DFT results

Within hybrid DFT (HSE06), rhombohedral ordered Cd₀.₇₅Zn₀.₂₅Se₀.₂₅Te₀.₇₅ (space group #160) is found to have a calculated band gap of 1.27 eV.